Calculated properties

## Ca2RhPt3Si4 in P-4m2, #115
DFT-r2SCAN results
minimum platinum–silicon bond distance d_min: 2.42 Å
minimum rhodium–silicon bond distance d_min: 2.44 Å
minimum calcium–platinum bond distance d_min: 3.13 Å

## Ag2PdAlF6 in P-1
DFT-r2SCAN results
magnetic moment: 0.00 μB per atom

## Ba2Al3O6F in P-1
DFT-r2SCAN results
∂E_g/∂p: 72.3 meV/GPa
calculated change in band gap per unit volumetric strain: -5.89 eV
calculated direct-gap volume deformation potential a_V: -6.22 eV
bulk modulus B: 81.4 GPa

## BaYbMgAs2 in Cmc2_1, #36
r²SCAN+rVV10 results
real part ε_1 of the complex permittivity for 633 nm light: 9.9
ε_2 at 633 nm: 2.5

## TiV4W5 in P4/mmm, #123
DFT-r2SCAN results
imaginary part of the interband dielectric function at 0.5 eV: 71
imaginary part of the interband dielectric function at 0.75 eV: 29
imaginary part of the interband dielectric function at 1 eV: 19
imaginary part of the interband dielectric function at 1.25 eV: 20
imaginary part of the interband dielectric function at 1.5 eV: 21
imaginary part of the interband dielectric function at 2 eV: 24

## K2LiPuCl6 in P2_1/c, #14
r²SCAN+U results
average volume per atom: 27.4 Å^3/atom

## Tl2ZrS3 in P2_1/m, #11
r²SCAN+rVV10 results
zirconium electric field gradient (V_zz): -1.49 ×10²¹ V/m²
η_Q(Zr): 0.95
magnitude of the Zr quadrupole coupling constant: 6.33 MHz
highest pure quadrupole resonance frequency of zirconium: 1.69 MHz

## Sc3TiSn2C2 in P3m1, #156
DFT-r2SCAN results
reflectivity for light of wavelength 450 nm: 44 %
reflectivity for light of wavelength 550 nm: 50 %
reflectivity for light of wavelength 633 nm: 55 %
reflectivity for light of wavelength 650 nm: 55 %

## W2MoS6 in P3m1, #156
r²SCAN+rVV10 results
density: 6.49 g/cm³

## Li2Pb3Cl8 in C2/m, #12
r²SCAN+rVV10 shifted to the HSE06 gap results
refractive index (589 nm, nearly ⊥ bc plane): 1.93
refractive index n along [010] at λ = 589 nm: 2.00
n (λ = 589 nm, E at 4° to c): 2.00

## CsMgZn3As2P in Pmm2, #25
DFT-r2SCAN results
minimum zinc–arsenic bond distance d_min: 2.48 Å
minimum magnesium–arsenic bond distance d_min: 2.56 Å
minimum zinc–phosphorus bond distance d_min: 2.59 Å
minimum cesium–arsenic bond distance d_min: 3.79 Å

## CuFeCrO4 in P4_122, #91
r²SCAN+U results
ab-plane effective electron mass: 1.1 m_e
effective mass of electrons along the crystallographic c axis: 3.4 m_e

## ZnV3(P2O7)2 in P2_1/c, #14
r²SCAN+U results
mean Bader basin volume V_Bader of Zn: 10.5 Å3
mean Bader basin volume V_Bader of V: 10.1 Å3
mean Bader basin volume V_Bader of P: 2.8 Å3
mean Bader basin volume V_Bader of O: 13.4 Å3

## Sr2Cu2TeO6Br2 in P2_1/c, #14
r²SCAN+U results
magnitude of the Cu quadrupole coupling constant: 78.8 MHz
highest pure quadrupole resonance frequency of copper: 39.5 MHz
tellurium electric field gradient (V_zz): 7.26 ×10²¹ V/m²
η_Q(Te): 0.61
bromine electric field gradient (V_zz): 4.83 ×10²¹ V/m²
η_Q(Br): 0.64

## Y2Pd3AuGa4 in P-4m2
DFT-r2SCAN results
Y 4d orbital occupancy per atom: 1.9
occupied Y 4d band center relative to the Fermi level: -2.32 eV
Pd 4d orbital occupancy per atom: 9.3
occupied Pd 4d band center relative to the Fermi level: -3.52 eV
Au 5d orbital occupancy per atom: 9.5
occupied Au 5d band center relative to the Fermi level: -5.24 eV

## Rb4LiI5 in R-3m
r²SCAN + spin-orbit coupling results
hole-band spin splitting: 0.00 meV
VB spin-splitting coefficient α: 0.00 eV Å
CB spin splitting: 0.00 meV
coefficient α of the linear-in-k spin splitting in the conduction band: 0.00 eV Å

## TlBa2LaSe4 in P2/m, #10
DFT-r2SCAN results
r2SCAN-calculated gap in the absence of spin-orbit effects: 0.90 eV

## Ra2AmIrO6 in Fm-3m, #225
DFT-r2SCAN results
Ra 6d partial density of states at the Fermi level per eV per Ra atom: 0.009
Am 6d partial density of states at the Fermi level per eV per Am atom: 0.037
Am 5f partial density of states at the Fermi level per eV per Am atom: 1.13
Ir 5d partial density of states at the Fermi level per eV per Ir atom: 0.42
O 2p partial density of states at the Fermi level per eV per O atom: 0.094

## K3HoSi2O7 in P6_3/mcm, #193
DFT-r2SCAN results
shear modulus: 52.2 GPa
Young's modulus (Y): 133 GPa
negative ratio of transverse to axial strain: 0.27
density: 3.75 g/cm³
bulk modulus B: 98.2 GPa
universal anisotropy: 0.02

## AgInSnBr6 in P4_2nm, #102, 119Sn nuclear gamma resonance (NGR) spectrum
r²SCAN+rVV10 results
Sn isomer shift relative to CaSnO3 or SnO2: 4.17 mm/s
Sn quadrupole splitting: 0.16 mm/s
tin electric field gradient (V_zz): -1.90 ×10²¹ V/m²
η_Q(Sn): 0.21

## Rb2CuBr4 in P4/mmm, #123
DFT-HSE06 results
calculated smallest valence-to-conduction band separation at the same k-point: 2.27 eV

## Na3GdI6 in C2, #5
r²SCAN+rVV10 results
mean atomic spin moment of gadolinium including its induced spin density: 7 Bohr magnetons

## Dy2ZnS4 in Pnma, #62
r²SCAN shifted to the HSE06 gap results
index of refraction along a at a wavelength of 589 nm: 2.43
refractive index n along [010] at λ = 589 nm: 2.45
refractive index along the c axis at 589 nm: 2.43

## Ni2SnTe2 in P6_3/mmc, #194
r²SCAN+rVV10 results
Ni 3d partial density of states at the Fermi level per eV per Ni atom: 0.65
Sn 5s partial density of states at the Fermi level per eV per Sn atom: 0.046
Sn 5p partial density of states at the Fermi level per eV per Sn atom: 0.16
Te 5s partial density of states at the Fermi level per eV per Te atom: 0.017
Te 5p partial density of states at the Fermi level per eV per Te atom: 0.69

## KEu(SO4)2·H2O in P21/c
DFT-r2SCAN results
magnetic moment: 0.40 μB per atom

## C11H9N5O6 in P-1, #2
DFT-HSE06 results
calculated smallest valence-to-conduction band separation at the same k-point: 2.73 eV
calculated SOC-corrected band gap: 2.71 eV

## YMg5Ir in Cmcm, #63
DFT-r2SCAN results
color coordinate L*: 83
CIE 1976 a* coordinate: 3
colour coordinate b*: 2
CIELAB chroma: 4

## La4AuSn in P21/m
DFT-r2SCAN results
calculated bandgap: 0.00 eV

## Pd3CuZn4 in P4/mmm, #123
DFT-r2SCAN results
bare intraband plasma frequency ħω_p: 6.96 eV
smallest principal Drude plasma energy ħω_p: 6.78 eV
energy of the lowest plasmon mode: 12.29 eV
LSPR quality factor −ε′/ε″ (λ = 633 nm): 1.4
solar absorptance of an opaque sample: 27 %
luminous transmittance T_lum for a 10 nm thin film: 43 %

## Y2ScRhPd2Sn3 in Amm2, #38
DFT-r2SCAN results
plasma energy ħω_p: 3.08 eV
rms electron group velocity at E_F: 4.46 ×10⁵ m/s
product of electrical resistivity ρ and carrier mean free path λ: 24.1 ×10⁻¹⁶ Ω m²
ω_p,min: 1.84 eV
largest intraband plasma frequency: 4.64 eV
ρ_0λ along the best axis: 11.4 ×10⁻¹⁶ Ω m²

## Mn4CoNi3Ge4 in Pm, #6
DFT-r2SCAN results
average volume per atom: 13.3 Å^3/atom

## TaNbCTe2 in P3m1, #156
r²SCAN+rVV10 results
tantalum electric field gradient (V_zz): -3.24 ×10²¹ V/m²
η_Q(Ta): 0.00
magnitude of the Ta quadrupole coupling constant: 249 MHz
highest pure quadrupole resonance frequency of tantalum: 53.3 MHz
niobium electric field gradient (V_zz): -1.18 ×10²¹ V/m²
η_Q(Nb): 0.00